Simulation summary

hexagonal gallium nitride, lithium substituting for gallium (Li_Ga), N↑ − N↓ equivalent to 1 μB at q = -1 and 0 μB at q = -2 | DD-r²SCAN + one-dimensional multiphonon theory with HSE06 coupling (remark: the carrier changes its orbital on the way; such values missed their lab check badly, and real capture can be far faster) | direct NMP electron capture cross section, 300 K, charge state -1: 2.7e-24 cm²
4H-silicon carbide, iridium substituting for silicon (Ir_Si), h configuration on the Si sublattice, M(q = +1) = 0 μ_B, M(q = 0) = 1 μ_B | r²SCAN + one-dimensional multiphonon theory with HSE06 coupling (remark: other routes probably dominate; such values missed their lab check badly, and real capture can be far faster) | hole capture cross section by direct multiphonon emission at room temperature for the defect in charge state 0: 1e-22 cm²
β-gallium oxide (C2/m, No. 12), oxygen vacancy paired with an oxygen vacancy (V_O–V_O), on O bonded to 3 Ga at 1.91 Å on average and O bonded to 4 Ga at 2.01 Å on average, magnetization 1 μB per cell at charge +3 and 0 μB per cell at charge +2, not the lowest-energy form at charge +2 | r²SCAN + one-dimensional multiphonon theory with HSE06 coupling (remark: one charge is never the lowest (negative U); the pair isn't bound at some charges; other routes probably dominate; such values missed their lab check badly, and real capture can be far faster) | direct NMP electron capture cross section, 300 K, charge state +3: 2.9e-15 cm²
m-hafnium oxide, hydrogen in an interstitial position paired with hydrogen in an interstitial position (H_i–H_i), N↑ − N↓ equivalent to 0 μB at q = +2 and 1 μB at q = +1 | HSE06 + one-dimensional multiphonon theory (remark: one charge is never the lowest (negative U); the pair isn't bound at some charges; from an extrapolated curve; near or past the s-wave limit, so it only shows fast capture; such values missed their lab check badly, and real capture can be far faster) | direct NMP electron capture cross section, 300 K, charge state +2: 1.7e-12 cm² | direct NMP electron capture cross section, 150 K, charge state +2: 3.2e-12 cm² | direct NMP electron capture cross section, 450 K, charge state +2: 1.2e-12 cm² | direct multiphonon rate coefficient for electron capture at room temperature into the defect with initial charge q = +2: 1.6e-05 cm³/s | Ea of the electron capture cross section around 300 K, defect initially in charge state +2: -0.02 eV